DFT results

ZrB2 (P6/mmm), Cu migration by the interstitial mechanism by DFT (r2SCAN) (remark: not checked against measurements; may not be converged with the cell's size) -> solution energy at the highest saddle (against bulk Cu) 9.09 eV
reaction Ti(Cp)* → Ti* + (Cp)* on Si-terminated TiSi(210) (axes b < c < a) by harmonic transition-state theory on optB88-vdW//rev-vdW-DF2 (remark: the same calculation in rev-vdW-DF2 missed its lab check on barriers; DFT didn't follow the whole path) -> log10 of the forward rate constant in s⁻¹ (200 °C) -6.1, log10 of the forward rate constant in s⁻¹ (300 °C) -2.8, log10 of the forward rate constant in s⁻¹ (400 °C) -0.4, log10 of the backward rate constant in s⁻¹ (300 °C, per site at unit coverages) 10.3
Si2N2O (Cmc21), vacancy of N, charge -1 by DFT (r2SCAN) (remark: the vacancy's electrons may be shared out unevenly) -> Bader charge of N (one atom 2.8 Å from the defect's centre) -2.26 e, Bader charge of N (one atom 2.9 Å from the defect's centre) -2.31 e, Bader charge of N (one atom 3.0 Å from the defect's centre) -2.31 e, Bader charge of Si (one atom 3.1 Å from the defect's centre) 3.12 e, Bader charge of O (one atom 3.1 Å from the defect's centre) -1.65 e, Bader charge of Si (one atom 3.3 Å from the defect's centre) 3.12 e
amorphous In-Zn mixed oxide with a molar In-to-Zn ratio of 1:5, O atom (bonded to 4 Zn; 3.43 Å from the defect) at an O vacancy holding one H (charge -1; as H on metal; the missing O was bonded to 4 Zn; nearest metals Zn at 1.8 Å, Zn at 1.9 Å, Zn at 2.1 Å, Zn at 2.7 Å and Zn at 3.1 Å) by HSE06 on r2SCAN geometries (remark: such values missed their lab check; a learned potential made the glass; it may ionize in a larger cell; metals trap two of the electrons, and in HSE06 such forms are almost never as stable as charge +1) -> quadrupole coupling C_Q of ¹⁷O 1.35 MHz
trigonal Al₃Cu₂ (No. 164), antisite Cu on the Al sublattice, the 1a Al site by RPBE + defect scattering theory (remark: not checked against measurements) -> residual resistivity in the dilute limit (averaged over directions) 3.66 μΩ cm per at.%
gas-phase diatomic BaO dissociating to Ba + O by CCSD(T)//ωB97X-D3(BJ) (remark: not checked against measurements) -> bond dissociation energy at 0 K 5.55 eV
gas-phase dissociative electron attachment e⁻ + SiF3(OiPr) → SiF3 + OiPr⁻ by PBE0-D3(BJ)//ωB97X-D3(BJ) (remark: not checked against measurements) -> thermochemical threshold energy at 0 K 3.56 eV
WOBr_ads on tungsten (110) by optB88-vdW//rev-vdW-DF2 (remark: the same calculation in rev-vdW-DF2 missed its lab check on binding energies) -> harmonic free energy of adsorption at 10 Pa (200 °C) -5.14 eV, harmonic free energy of adsorption at 10 Pa (300 °C) -4.84 eV, harmonic free energy of adsorption at 10 Pa (400 °C) -4.54 eV
H₂O + Si(OH)₃(OSiF₃) reaction yielding SiF₃(OH) + Si(OH)₄ in water, undissociated molecules at 1 mol/L in pure water, no explicit solvent by LC-ωPBE-D3(BJ)/SMD//B3LYP-D4 (remark: checked against only a few measurements) -> Gibbs energy of reaction at 25 °C 1.0 kJ/mol
hydroxylated α-Al2O3(0001), with 15.3 bridging OH per nm², O atom (bonded to C and Sn; accepting an H bond from O; one of 4 alike) of intact adsorbed Sn(OMe)4, coverage 0.73 per nm² by r2SCAN+rVV10 -> bond length O-C 1.42 Å, bond length O-Sn 1.99 Å, hydrogen-bond length from H to its acceptor (accepted from O) 2.15 Å, height above the adsorbate-free surface's top heavy atom 2.8 Å
water-induced Si–O bond scission of SiF₃-OH in aqueous medium, 3 further explicit waters, in pure water, associative path by ωB97M-V/C-PCM//B3LYP-D4 (remark: this method missed its lab check; in ωB97M-V/SMD it lies below a neighboring minimum, so is no barrier from that side) -> Gibbs energy of the second transition state relative to the separated reactants (H transfer, 25 °C) 14.1 kJ/mol
free-standing Hf₀.₅Zr₀.₅O₂ slab (parent phase: polar orthorhombic Pca21, orientation: (001), cation layers: 6), polar axis c, Hf and Zr in alternate planes, in-plane lattice relaxed, with areas as cut, bare, faces named by its polarization as cut by r2SCAN+rVV10 (remark: this method missed its lab check; the film left that phase as it relaxed, and what it became depends on the search) -> change from the bulk in the spacing between cation layers 1 and 2 (counted from the polarization's positive face) -4.0 %, change from the bulk in the spacing between cation layers 2 and 3 (counted from the polarization's positive face) 12.8 %, change from the bulk in the spacing between cation layers 3 and 4 (counted from the polarization's positive face) -4.6 %, change from the bulk in the spacing between cation layers 4 and 5 (counted from the polarization's positive face) 12.8 %, change from the bulk in the spacing between cation layers 5 and 6 (counted from the polarization's positive face) -4.1 %
a-InGaZnO₄ (low density, 5.53 g/cc), O atom (bonded to 1 In, 1 Ga and 1 Zn; 3.14 Å from the defect) at interstitial H (charge +1; as a hydroxyl; nearest metals Zn at 2.4 Å, Ga at 2.5 Å, Ga at 2.5 Å, In at 2.6 Å and In at 3.0 Å) by DFT (r2SCAN) (remark: not checked against measurements; a learned potential made the glass; without the cell's charged background, about 0.2 eV higher per unit of positive charge; with the core hole its sign may differ) -> initial-state O 1s binding-energy shift (relative to its element's mean in the defect-free film) -0.09 eV, initial-state O 1s binding-energy shift (relative to the same atom without the defect) 0.16 eV
Si(001)-(2×1)-H surface, one Ge atom located just below the surface reaction site, reaction Si2H6(g) + H* → SiH3* + SiH4(g) (exchange with a surface group; the molecule's Si atom gives one of its own H atoms to the leaving group, and takes the surface's) at a surface Si atom, 2.36 nm² cell by transition-state theory on rev-vdW-DF2//r2SCAN+rVV10 (remark: not checked against measurements) -> log10 of the rate constant of crossing the barrier in s⁻¹ (from the adsorbed state, 800 °C) 4.5
cubic C (carbon) (No. 227), substitutional Ti by hybrid DFT (HSE06) (remark: less sure for a partly filled d or f shell; the host's gap may be too narrow; this method missed its lab check) -> transition level above valence band (0/-1) 4.12 eV, transition level below conduction band (0/-1) 1.17 eV
β-silicon nitride, Sc at the Si position, charge -1 by DFT (r2SCAN) (remark: such values missed their lab check; the frozen core may make Si's shifts 10 to 20% too large) -> initial-state Si 2p binding-energy shift from the perfect crystal (mean over 2 atoms 3.0 Å from the defect's centre, the lower in value of 2 sorts there) -0.84 eV, initial-state Si 2p binding-energy shift from the perfect crystal (one atom 3.0 Å from the defect's centre, the higher in value of 2 sorts there) -0.72 eV, initial-state Si 2p binding-energy shift from the perfect crystal (one atom 3.1 Å from the defect's centre, the lower in value of 2 sorts there) -0.83 eV, initial-state Si 2p binding-energy shift from the perfect crystal (mean over 2 atoms 3.1 Å from the defect's centre, the higher in value of 2 sorts there) -0.75 eV, initial-state Si 2p binding-energy shift from the perfect crystal (mean over 2 atoms 3.2 Å from the defect's centre) -0.74 eV
Co(SiH₃)(CO)⁻(g) → Co(SiH₃)⁻(g) + CO(g) by ωB97M-V//ωB97X-D3(BJ) (remark: not checked against measurements; unsure, as CCSD(T) disagrees; spin-contaminated; a ground state's spin is unsure) -> dissociation energy at 0 K 1.76 eV
Ga-doped antipolar orthorhombic Pbca HfO₂ with 18.8% Ga on the cation sites and 4.69% charge-compensating O vacancies on the O sites, stress-free, one quasi-random Hf26Ga6O61 cell by r2SCAN+rVV10 -> mean Bader charge of Ga 1.99 e, mean Bader charge of Hf 2.72 e, mean Bader charge of O -1.36 e
Rh (rhodium), migration of the In_Rh–Vac_Rh pair, path: the lowest for long-range travel by DFT (PBEsol) -> migration barrier 2.13 eV
zincblende boron nitride, Zn at an interstitial site, charge +2, no free-carrier scattering by r2SCAN + T-matrix and Boltzmann transport (remark: this method missed its lab check on dopants that give free carriers; the defect's scattering is probably a little low) -> lattice thermal conductivity at 300 K (1e17 defects/cm³) 809 W/(m K), lattice thermal conductivity at 300 K (1e18 defects/cm³) 773 W/(m K), lattice thermal conductivity at 300 K (1e19 defects/cm³) 594 W/(m K), lattice thermal conductivity at 300 K (1e20 defects/cm³) 249 W/(m K)
amorphous SiO2 with 4.1 OH per nm², Mo(CO)6 adsorbed on a full inhibitor layer of bis(dimethylamino)dimethylsilane (bound by SiMe2(NMe2)2 + H* → SiC4H12N* + C2H7N; 2.1 per nm²), less one molecule per cell,, 1.45 nm² cell, gas at 10 Pa by transition-state theory on optB88-vdW//r2SCAN+rVV10 (remark: not checked against measurements; one patch of a glass that a learned potential made; the reference layer relaxed to a lower form; the slab has a lower form; with estimated vibrations) -> log10 of the equilibrium fractional coverage by the intact molecule, ignoring reactions (250 °C) -5.6
amorphous Ga-Zn oxide (Ga:Zn = 1:5), Ga atom (bonded to 4 O at 1.78 to 1.88 Å), defect-free, quenched sample 1 by DFT (r2SCAN) (remark: such values missed their lab check; a learned potential made the glass) -> quadrupole coupling C_Q of ⁷¹Ga -20.4 MHz, field-gradient asymmetry η 0.48
bare (110) face of RuAl, surface Ru atom (bonded to H, 6 Al and 4 Ru, and to C of the adsorbate; 0.1 Å above the adsorbate-free surface's top heavy atom; one of 2 alike) beside reacted InMe3 (split into CH3In (on Al and Ru) and 2 × CH3 (on Al and Ru)), coverage 1.00 per nm² by r2SCAN ΔSCF on r2SCAN+rVV10 geometries (remark: its lab check passed, but had no case like this; its calibration, in a metal, may not carry over; other products may be lower) -> core-level Ru 3d5/2 binding energy (from the Fermi level, calibrated to one measured line) 278.78 eV
antipolar o-phase of HfO₂ with space group P 2_1/b 2_1/c 2_1/a (Pbca), clamped to the polar phase's (101) plane at -2% biaxial strain, in its own lowest orientation by r2SCAN+rVV10 -> mean Bader charge of Hf 2.73 e, mean Bader charge of O -1.36 e
the aqueous reaction H2O2 + Hf(OH)3(NH2) → NH3 + Hf(OH)3(OOH), undissociated molecules at 1 mol/L in pure water, no explicit solvent by PBE0-D3(BJ)/SMD//B3LYP-D4 (remark: checked against only a few measurements) -> Gibbs energy of reaction at 25 °C -73.4 kJ/mol
Nb (Im-3m), jump of one solute Rh atom into a neighboring Nb vacancy, 2.86 Å jump with fractional vector 0.5, 0.5, 0.5 by DFT (r2SCAN) (remark: not checked against measurements) -> energy barrier 1.30 eV
aqueous complexation reaction [In(H₂O)₆]³⁺ + Cl⁻ = [InCl(H₂O)₅]²⁺ + H₂O by r2SCAN-D4/SMD//B3LYP-D4 with no outer waters (remark: the same calculation in ωB97M-V/SMD missed its lab check; the method's mean absolute error on like measurements is 8.8 log units) -> log10 of the binding constant at 25 °C 14.7
free-standing brookite TiO₂(100) slab with 2 cation layers, indexed on a 9.2 × 5.4 × 5.1 Å cell, bare by PBEsol on r2SCAN+rVV10 geometries (remark: not checked against measurements; the film left that phase as it relaxed, and what it became depends on the search) -> excess energy per surface area (mean of both faces, relative to the crystal) 0.694 J/m², magnitude of the difference between its faces' vacuum levels 0.00 eV
polar orthorhombic (Pca21) ZrO₂ with Y on 18.8% of the cation sites and compensating vacancies on 4.69% of the O sites, stress-free, one quasi-random Zr26Y6O61 cell by DFT (r2SCAN) (remark: the polar phase is strongly distorted; a more distorted form of the stress-free polar phase is lower) -> lattice constant a 5.258 Å, lattice constant b 5.139 Å, lattice constant c 5.175 Å
Ru(dmbd)(CO) adsorbed on Ru/Si-terminated CsCl-type RuSi(110), dmbd: 2,3-dimethylbutadiene by r2SCAN+rVV10//rev-vdW-DF2 (remark: the same calculation in rev-vdW-DF2 missed its lab check) -> formation energy (against Ru(s), CH4(g), H2O(g) and H2(g)) 6.55 eV
dissociative (e,2e) ionization of gas-phase Ag(C₂H₄) to C₂H₄⁺ and neutral Ag by PBE0-D3(BJ)//ωB97X-D3(BJ) (remark: not checked against measurements) -> thermochemical threshold energy at 0 K 10.31 eV
CH₃Br(ads) on NbSi₂(101̄2) with Si termination by optB88-vdW//rev-vdW-DF2 (remark: the same calculation in rev-vdW-DF2 missed its lab check) -> adsorption energy (negative if bound) -0.53 eV, formation energy (against CH4(g), HBr(g) and H2(g)) 0.20 eV